Within hybrid DFT (HSE06), a Tiᵢ center in baddeleyite-type hafnium(IV) oxide (most favourable atomic arrangement for each defect charge) (remark: the supercell may bias an open shell's anisotropy; not checked against measurements) is found to have a gradient of formation energy against tensile biaxial strain, (001) plane, charge +3, p-type limit (EF at VBM) of -117 meV/% and a formation energy change per unit tensile strain under [100] uniaxial stress, q = +3, EF at the valence band maximum of 48 meV/%.
Within hybrid DFT (HSE06), F on O's site next to interstitial F in InGaZnO4 [P2/m] (with its cations ordered, in its lowest form at each charge) (remark: the supercell may bias an open shell's anisotropy; not checked against measurements) is found to have a gradient of formation energy against tensile biaxial strain, (001) plane, charge +2, p-type limit (EF at VBM) of -102 meV/% and a formation energy change per unit tensile strain under [100] uniaxial stress, q = +2, EF at the valence band maximum of -46 meV/%.
A W_Al center in alpha-aluminum(III) oxide (most favourable atomic arrangement for each defect charge) was studied in DFT (r2SCAN) (remark: the supercell may bias an open shell's anisotropy; not checked against measurements), where its gradient of formation energy against tensile biaxial strain, (001) plane, charge +2, p-type limit (EF at VBM) equals -69 meV/%, its rate of change of the formation energy with uniaxial-stress tensile strain along [100], q = +2, Fermi energy at the valence band edge, lowest value over orientations equals -43 meV/% and its max. dE_f/dε over orientations (uniaxial stress ∥ [100], tensile ε > 0, q = +2, EF = E_VBM) equals 2 meV/%.
A Fe_Ga center in β-gallium sesquioxide (most favourable atomic arrangement for each defect charge) was studied in DD-r²SCAN (remark: the supercell may bias an open shell's anisotropy; not checked against measurements), where its gradient of formation energy against tensile biaxial strain, (001) plane, charge -1, p-type limit (EF at VBM) equals -109 meV/% and its formation energy change per unit tensile strain under [100] uniaxial stress, q = -1, EF at the valence band maximum equals -15 meV/%.
As on Si's site next to N on O's site in α-quartz SiO2 [P3221] (in its lowest form at each charge) was studied in DD-r²SCAN (remark: the supercell may bias an open shell's anisotropy; not checked against measurements), where its gradient of formation energy against tensile biaxial strain, (001) plane, charge +1, p-type limit (EF at VBM) equals 27 meV/%, its rate of change of the formation energy with uniaxial-stress tensile strain along [100], q = +1, Fermi energy at the valence band edge, lowest value over orientations equals 3 meV/% and its max. dE_f/dε over orientations (uniaxial stress ∥ [100], tensile ε > 0, q = +1, EF = E_VBM) equals 26 meV/%.